Calculated properties

* La2MgNiO6(10-14) slab (#148), spin-unpolarized: r2SCAN+U surface formation energy 1.38 J m⁻²
* Co3Ni13(010) slab (#38): r2SCAN+rVV10 surface formation energy 2.46 J m⁻²